According to PBE+D3(BJ), LiBiCl4 [C2/m] has an a-axis lattice constant of 11.89 angstrom, a lattice constant b of 3.922 angstrom, a unit-cell parameter c of 6.627 angstrom, a mass density of 3.902 g/cm^3, an average nearest-neighbor distance of 2.625 angstrom and a β angle of the conventional unit cell of 99.83 °.

According to PBEsol, GeSi5 [P2/m] has an a-axis lattice constant of 5.469 angstrom, a lattice constant b of 3.876 angstrom, a unit-cell parameter c of 11.63 angstrom, a mass density of 2.869 g/cm^3, an average nearest-neighbor distance of 2.361 angstrom and a β angle of the conventional unit cell of 90.03 °.

At the PBEsol level, vanadium at the Ti position in ZrTiO4 [Pmma] (substituted fraction x = 1/8) shows an a-axis lattice constant of 3.894 angstrom, a lattice constant b of 3.865 angstrom, a unit-cell parameter c of 10.12 angstrom, a mean dopant-site bond length (CN = 6) of 1.935 angstrom and a volumetric strain based on volume per atom of -0.344 %.

At the PBEsol level, Nb substituting for Mo in MoN2 [P63/mmc] (1 in 8) shows an a-axis lattice constant of 2.899 angstrom, a unit-cell parameter c of 7.724 angstrom, a mean dopant-site bond length (CN = 6) of 2.105 angstrom and a volumetric strain based on volume per atom of 0.993 %.

At the PBE level, Sn3Si3Ge10 [Imm2] shows an a-axis lattice constant of 8.332 angstrom, a lattice constant b of 8.334 angstrom and a unit-cell parameter c of 11.70 angstrom.

At the LDA level, CuPt-ordered Ga2PAs shows an a-axis lattice constant of 3.886 angstrom, a unit-cell parameter c of 19.04 angstrom, a mass density of 4.907 g/cm^3, an average nearest-neighbor distance of 2.358 angstrom and a minimum distance between any two atoms of 2.335 angstrom.

At the r2SCAN level, B substituting for C (site 2 of 2) in Si2CGe [P3m1] (1 in 8) shows an a-axis lattice constant of 3.467 angstrom, a unit-cell parameter c of 11.79 angstrom, a mean dopant-site bond length (CN = 4) of 2.055 angstrom and a volumetric strain based on volume per atom of 0.483 %.

At the PBEsol level, O at the N position (O(N)) in Ti2CN [C2/m] (25% O-doped) shows an a-axis lattice constant of 9.968 angstrom, a lattice constant b of 3.009 angstrom, a unit-cell parameter c of 5.210 angstrom, a mean dopant-site bond length (CN = 6) of 2.171 angstrom and a volumetric strain based on volume per atom of 0.354 %.

According to r2SCAN, Sb substituting for Mg in MgHg2STe2 [P3m1] (1 in 4) has an a-axis lattice constant of 4.570 angstrom, a unit-cell parameter c of 10.82 angstrom, a mean separation between the doped site and its nearest neighbour (NN) of 2.504 angstrom and a volumetric strain based on volume per atom of 3.680 %.

According to PBEsol, Ca substituting for Na in O3-NaRhO2 [R-3m] (25% Ca) has an a-axis lattice constant of 3.191 angstrom, a unit-cell parameter c of 14.87 angstrom, a mean dopant-site bond length (CN = 6) of 2.359 angstrom and a volumetric strain based on volume per atom of 1.395 %.

At the PBE+D3(BJ) level, Te substituting for S (site 2 of 3) in SnSSe [P3m1] (1 in 12) shows an a-axis lattice constant of 3.773 angstrom, a unit-cell parameter c of 18.02 angstrom, a mean dopant-site bond length (CN = 3) of 2.882 angstrom and a volumetric strain based on volume per atom of 1.864 %.

When WS2 (R3m) is measured, a = 3.158, c = 18.49 Å (3R) and the density is 7.73 g/cm³ (3R). At the PBE+D3(BJ) level, 3R-WS2 [R3m] shows an a-axis lattice constant of 3.157 angstrom, a unit-cell parameter c of 18.11 angstrom, a mass density of 7.904 g/cm^3, an average nearest-neighbor distance of 2.407 angstrom and an average spacing between neighboring layers of 6.035 angstrom.

At the r2SCAN level, P substituting for Sb in AgSbO3 [Fd-3m] (1 in 8) shows an a-axis lattice constant of 10.14 angstrom, a mean dopant-site bond length (CN = 6) of 1.731 angstrom and a volumetric strain based on volume per atom of -4.176 %.

According to PBEsol, Sn at the Ga position (Sn(Ga)) (6-fold site) in GaAlO3 [Cm] (25% Sn-doped) has an a-axis lattice constant of 12.33 angstrom, a lattice constant b of 3.047 angstrom, a unit-cell parameter c of 5.805 angstrom, a mean dopant-site bond length (CN = 6) of 2.159 angstrom and a volumetric strain based on volume per atom of 6.082 %.

According to rev-vdW-DF2, I at the Te position (I(Te)) (next to 3 W) in TaWSe2Te2 [P3m1] (25% I-doped) has an a-axis lattice constant of 3.490 angstrom, a unit-cell parameter c of 13.57 angstrom, a mean dopant-site bond length (CN = 3) of 2.852 angstrom and a volumetric strain based on volume per atom of -0.065 %.

According to rev-vdW-DF2, PtPdS4 [P2/m] has an a-axis lattice constant of 4.710 angstrom, a lattice constant b of 3.591 angstrom, a unit-cell parameter c of 6.233 angstrom, a mass density of 6.770 g/cm^3, an average nearest-neighbor distance of 2.401 angstrom and a β angle of the conventional unit cell of 90.09 °.

According to PBEsol, Ga at the Si position (Ga(Si)) in HfSiC2 [P6_3mc] (biaxially strained by +0.8% in the ordered crystal's own (0001) plane, 1 out of 8) has an a-axis lattice constant of 3.369 angstrom, a unit-cell parameter c of 10.68 angstrom, a mean dopant-site bond length (CN = 4) of 2.088 angstrom and a volumetric strain based on volume per atom of 0.263 %.

According to PBEsol, B at the N position (B(N)) in Hf2Nb2C2PN [I4/mmm] (substituted fraction x = 1/4) has an a-axis lattice constant of 4.712 angstrom, a unit-cell parameter c of 9.258 angstrom, a mean dopant-site bond length (CN = 6) of 2.237 angstrom and a volumetric strain based on volume per atom of 1.139 %.

At the r2SCAN level, O at the C position (O(C)) in Ti4CN3 [R-3m] (substituted fraction x = 1/4) shows an a-axis lattice constant of 3.013 angstrom, a unit-cell parameter c of 29.49 angstrom, a mean dopant-site bond length (CN = 6) of 2.191 angstrom and a volumetric strain based on volume per atom of -0.242 %.

At the PBE level, TaNbRu2 [P4/mmm] shows an a-axis lattice constant of 3.061 angstrom and a unit-cell parameter c of 6.861 angstrom.

At the PBEsol level, Ru4Co2Cu2Al7 [Cm] shows an a-axis lattice constant of 14.50 angstrom, a lattice constant b of 3.017 angstrom, a unit-cell parameter c of 9.099 angstrom and a β angle of the conventional unit cell of 102.0 °.

Experimentally, Ti2O3 (R-3c) has a = 5.155, c = 13.61 Å (corundum) and a density of 4.56 g/cm³. At the LDA level, Ti2O3 [R-3c] shows an a-axis lattice constant of 4.999 angstrom, a unit-cell parameter c of 13.78 angstrom, a mass density of 4.804 g/cm^3, an average nearest-neighbor distance of 1.982 angstrom and a minimum distance between any two atoms of 1.982 angstrom.

At the PBEsol level, Na2Cd3S4 [P-43m] shows an a-axis lattice constant of 6.052 angstrom.

According to PBEsol, MgCd2ZnS4 [P3m1] has an a-axis lattice constant of 4.003 angstrom, a unit-cell parameter c of 13.12 angstrom, a mass density of 4.037 g/cm^3, an average nearest-neighbor distance of 2.426 angstrom and a minimum distance between any two atoms of 2.322 angstrom.

According to r2SCAN, Ta at the Nb position (Ta(Nb)) in NbSi2 [P3_112] (substituted fraction x = 1/9) has an a-axis lattice constant of 4.791 angstrom, a unit-cell parameter c of 6.576 angstrom, a mean dopant-site bond length (CN = 10) of 2.706 angstrom and a volumetric strain based on volume per atom of -0.082 %.

At the PBEsol level, Al at the Si position (Al(Si)) (site 1 of 5) in GeSi5N8 [Pm] (20% Al-doped) shows an a-axis lattice constant of 7.857 angstrom, a lattice constant b of 2.960 angstrom, a unit-cell parameter c of 7.777 angstrom, a mean dopant-site bond length (CN = 4) of 1.821 angstrom and a volumetric strain based on volume per atom of 3.410 %.

At the PBEsol level, GaAl4Sb5 [R3m] shows an a-axis lattice constant of 4.349 angstrom and a unit-cell parameter c of 53.22 angstrom.

According to PBE, Al at the Si position (Al(Si)) (site 1 of 3) in orthorhombic BaSi2 (substituted fraction x = 1/16) has an a-axis lattice constant of 9.042 angstrom, a lattice constant b of 6.800 angstrom, a unit-cell parameter c of 11.57 angstrom, a mean dopant-site bond length (CN = 3) of 2.562 angstrom and a volumetric strain based on volume per atom of 0.265 %.

At the PBEsol level, Pb5SSe2Te2 [R3m] shows an a-axis lattice constant of 4.382 angstrom, a unit-cell parameter c of 53.61 angstrom, a mass density of 8.276 g/cm^3, an average nearest-neighbor distance of 3.063 angstrom and a minimum distance between any two atoms of 2.983 angstrom.

At the PBE level, Co substituting for Ni in ScNi2Si2 [I4/mmm] (25% Co) shows an a-axis lattice constant of 3.801 angstrom, a unit-cell parameter c of 9.637 angstrom, a mean dopant-site bond length (CN = 4) of 2.260 angstrom and a volumetric strain based on volume per atom of -0.590 %.

According to PBEsol, Au at the Co position (Au(Co)) (next to 6 Co and 6 Cu) in Co2CuAg [P-6m2] (6.25% Au-doped) has an a-axis lattice constant of 2.594 angstrom, a unit-cell parameter c of 17.32 angstrom, a mean dopant-site bond length (CN = 12) of 2.600 angstrom and a volumetric strain based on volume per atom of 1.531 %.

According to PBE+D3(BJ), InTe [R3m] (at a (0001) biaxial strain of +1.2%) has an a-axis lattice constant of 4.360 angstrom and a unit-cell parameter c of 25.70 angstrom.